First-principles data

| compound | method | remark | Rh-C distance in the transition state (breaking bond) [Å] | magnitude of the transition state's imaginary frequency (rigid slab) [cm-1] | net Bader charge on the adsorbate in the transition state [e] | zero-point correction to the forward barrier [eV] |
|---|---|---|---|---|---|---|
| reaction Rh(cyclo[CH2CH2CHCHCH2CHCHCH])(EtCp)* → Rh(EtCp)* + cyclo[CH2CH2CHCHCH2CHCHCH]* on Rh(111) | rev-vdW-DF2 | DFT didn't follow the whole path | 2.46 | 82 | -0.32 | -0.02 |
| decomposition of adsorbed Rh(CH2CHCH2)(CO)2 to adsorbed Rh(CO)2 and adsorbed CH2CHCH2 on Al/Rh-terminated RhAl(110) | rev-vdW-DF2 | - | 2.81 | 48 | -1.56 | -0.11 |